DFT results

compound & case & theory & remark & result \\
\hline
amorphous MoO3 with 4.1 OH per nm² (a model of molybdenum's native oxide), carrying the product of O-H* + Ru(tmm)(CO)3 → O-Ru(CO)3(tmm·H)* & reaction Ru(CO)3(tmm·H)* + H2 → RuH(CO)3* + tmm·H2, 1.46 nm² supercell, gas pressure 10 Pa & transition-state theory on HSE06-D3(BJ)//r2SCAN+rVV10 & not checked against measurements; one patch of a glass that a learned potential made & k$_{B}$ T² d ln k/dT for the reaction from the adsorbed state at 250 °C 1.29 eV; log k (base 10, k in s⁻¹) for the surface reaction from the adsorbed state at 250 °C -2.1; log10 of the reverse rate constant in s⁻¹ at 250 °C -2.0; Arrhenius-form activation energy for release of the gaseous product from the surface at 250 °C 0.84 eV; log10 of the desorption rate constant of the gaseous product in s⁻¹ at 250 °C 9.1; log10 of the probability of reaction per gas-surface collision at 250 °C -13.3 \\
(101)-oriented α-cristobalite SiO$_{2}$ capped with 4.9 Cl atoms per nm² of surface & reaction Cl* + Hf(MeCp)2Me(OMe) → OMe* + Hf(MeCp)2MeCl (Hf(MeCp)2Me(OMe) = methoxo(methyl)bis(methylcyclopentadienyl)hafnium), 1.63 nm² supercell, gas pressure 10 Pa & transition-state theory on ωB97M-V//r2SCAN+rVV10 & r2SCAN+rVV10 missed its lab check on sticking probabilities; a higher saddle may lie on the way; an unconfirmed saddle; from a constrained structure, not a true saddle & k$_{B}$ T² d ln k/dT for the reaction from the adsorbed state at 250 °C 0.80 eV; log k (base 10, k in s⁻¹) for the surface reaction from the adsorbed state at 250 °C 2.5; log10 of the reverse rate constant in s⁻¹ at 250 °C -1.8; log10 of the probability of reaction per gas-surface collision at 250 °C -9.6 \\
clean W(110) & reaction Hf(NMe2)4 → C8H23HfN4* + H* (by C-H scission; Hf(NMe2)4 = tetrakis(dimethylamido)hafnium) at a full inhibitor layer of acetone (bound by acetone → C3H5O* + ½ H2; 4.7 per nm²), less one molecule per cell,, 1.48 nm² supercell, gas pressure 10 Pa & transition-state theory on rev-vdW-DF2//r2SCAN+rVV10 & not checked against measurements; with estimated vibrations & k$_{B}$ T² d ln k/dT for the reaction from the adsorbed state at 250 °C 0.60 eV; log k (base 10, k in s⁻¹) for the surface reaction from the adsorbed state at 250 °C 2.7; log10 of the reverse rate constant in s⁻¹ at 250 °C 7.5; log10 of the probability of reaction per gas-surface collision at 250 °C -9.9 \\
hydroxylated monoclinic HfO$_{2}$($\bar{1}$11) slab with a terminal OH density of 2.3 nm⁻² and a bridging OH density of 2.3 nm⁻² & reaction [C6H6N]* + MoCl5 → Cl* + [C6H6N]MoCl4 at a full inhibitor layer of aniline (bound by aniline + OH* → C6H6N* + H2O; 4.6 per nm²), 1.31 nm² supercell, gas pressure 10 Pa & transition-state theory on optB88-vdW//r2SCAN+rVV10 & not checked against measurements; a higher saddle may lie on the way; an unconfirmed saddle; with estimated vibrations & k$_{B}$ T² d ln k/dT for the reaction from the adsorbed state at 400 °C 3.39 eV; log k (base 10, k in s⁻¹) for the surface reaction from the adsorbed state at 400 °C -13.4; log10 of the reverse rate constant in s⁻¹ at 400 °C -17.7; log10 of the probability of reaction per gas-surface collision at 400 °C -25.4 \\
bare TiN(100) & reaction [C8H18O3P]* + Mo(CO)6 → [C8H18O3P]Mo(CO)5* + CO at a full inhibitor layer of octylphosphonic acid (bound by OctPO3H2 → PC8H18O3* + ½ H2; 5.0 per nm²), 1.78 nm² cell, gas at 10 Pa & transition-state theory on optB88-vdW//r2SCAN+rVV10 & not checked against measurements; from a constrained structure, not a true saddle; with estimated vibrations & k$_{B}$ T² d ln k/dT for the reaction from the adsorbed state at 250 °C 3.90 eV; log k (base 10, k in s⁻¹) for the surface reaction from the adsorbed state at 250 °C -27.0; log10 of the probability of reaction per gas-surface collision at 250 °C -38.9 \\
clean TiC(100) & reaction Hf(NEtMe)4 → Hf(NEtMe)3* + NEtMe* (Hf(NEtMe)4 = tetrakis(ethylmethylamido)hafnium), 1.21 nm² supercell, gas pressure 10 Pa & transition-state theory on optB88-vdW//r2SCAN+rVV10 & r2SCAN+rVV10 missed its lab check on sticking probabilities; a higher saddle may lie on the way; crowded by its periodic images & k$_{B}$ T² d ln k/dT for the reaction from the adsorbed state at 250 °C 0.90 eV; log k (base 10, k in s⁻¹) for the surface reaction from the adsorbed state at 250 °C 5.3; log10 of the reverse rate constant in s⁻¹ at 250 °C 4.6; log10(r$_{fwd}$ / s⁻¹) per site at 250 °C, reverse reaction neglected 4.0 \\
amorphous Si$_{2}$N$_{2}$O surface terminated with 1.7 NH$_{2}$, 3.4 OH and 3.4 NH groups per nm² & reaction O-H* + Ru(PhEt)(Et-chd) → O-Ru(PhEt)(Et-chd·H)* (Ru(PhEt)(Et-chd) = (1-ethyl-1,4-cyclohexadiene)(ethylbenzene)ruthenium), 1.18 nm² supercell, gas pressure 10 Pa & transition-state theory on r2SCAN+rVV10 & this method missed its lab check on sticking probabilities; a lower path may exist; its edge-sharing tetrahedra may be unusually reactive; one patch of a glass that a learned potential made; the slab has a lower form & k$_{B}$ T² d ln k/dT for the reaction from the adsorbed state at 250 °C 1.53 eV; log10 of the attempt frequency for reaction from the adsorbed state in s⁻¹ at 250 °C 12.1; log k (base 10, k in s⁻¹) for the surface reaction from the adsorbed state at 250 °C -2.6; log10 of the reverse rate constant in s⁻¹ at 250 °C 4.1; log10(r$_{fwd}$ / s⁻¹) per site at 250 °C, reverse reaction neglected -8.4 \\
Si$_{0.5}$Ge$_{0.5}$(100) whose mixed Si-Ge dimers bear OH on Si and H on Ge, on alternating sides of the row & reaction Ru(tmm)(CO)3 → Ru(tmm)(CO)2* + CO (Ru(tmm)(CO)3 = tricarbonyl(trimethylenemethane)ruthenium) at a full inhibitor layer of (dimethylamino)trimethylsilane (bound by SiMe3(NMe2) + H* → SiC3H9* + C2H7N; 3.3 per nm²), less one molecule per cell,, 1.22 nm² supercell, gas pressure 10 Pa & transition-state theory on HSE06-D3(BJ)//r2SCAN+rVV10 & not checked against measurements; a spectator ligand has slipped on or left its metal; from a constrained structure, not a true saddle; one random arrangement of the alloy; the constraint may raise the top; the true top may be higher; with estimated vibrations & k$_{B}$ T² d ln k/dT for the reaction from the adsorbed state at 250 °C 2.01 eV; log k (base 10, k in s⁻¹) for the surface reaction from the adsorbed state at 250 °C -7.4; log10 of the probability of reaction per gas-surface collision at 250 °C -20.3 \\